{"formula": "Co3FeSc3Lu", "sg": "R-3m", "xc": "r2SCAN meta-GGA", "largest atomic moment [μB]": 2.38, "magnetisation [T]": 0.22, "size of the spin polarisation at Fermi level [%]": 41, "lead of parallel spins over the best other order [meV per magnetic atom]": 29}
{"formula": "Rb2LiCuCl6", "sg": "Fm-3m", "xc": "r²SCAN+rVV10", "largest atomic moment [μB]": 0.81, "magnetisation [T]": 0.00, "lead of parallel spins over the best other order [meV per magnetic atom]": -38.6}